DFT results

Within r2SCAN, Sn diffusion by exchange with a vacancy in cubic ZrC (No. 225) (on C's site, paired with a vacancy of C) is found to have a magnetic moment of Sn in the lowest-energy state of 0 Bohr magnetons, a defect relaxation volume in the ground state of 21.3 Å3, a shortest Sn–Zr interatomic distance in the most stable configuration of 2.59 angstrom and a shortest Sn–C interatomic distance in the most stable configuration of 3.31 angstrom.